First-principles data

Formula  Case  Functional  E_B(Mo 3d5/2) (E_F = 0, calibrated to one experimental line) [eV]  Mo 3d5/2 core-level shift with respect to the substrate line [eV]
clean (110) surface of molybdenum  surface Mo atom (bonded to H and 10 Mo, and to C of the adsorbate; level with the adsorbate-free surface's top heavy atom) beside intact adsorbed HCHO, coverage 0.89 per nm²  RPBE ΔSCF on r²SCAN+rVV10 geometries  227.72  -0.17